DFT results

mackinawite (FeS) (P4/nmm) (pH: 0) was studied in a Pourbaix diagram, where its largest thermodynamic driving force for aqueous decomposition at pH 0 over the −0.2 to 0.2 V potential window equals 0.38 eV per atom, its worst-case fractional loss of atoms except O and H by dissolution or volatilisation at pH 0 for potentials from −0.2 to 0.2 V equals 100 %, its volume ratio of oxygen-containing solid products to the parent phase at its least stable potential between −0.2 and 0.2 V at pH 0 equals 0.00 and its highest energy above the Pourbaix hull per Fe atom at pH 0 for potentials from −0.2 to 0.2 V equals 0.76 eV.